cubic BaCuAl (space group #198) by DFT (r2SCAN) -> average QTAIM atomic volume of Ba 29.7 Å3, average QTAIM atomic volume of Cu 30.2 Å3, average QTAIM atomic volume of Al 20.1 Å3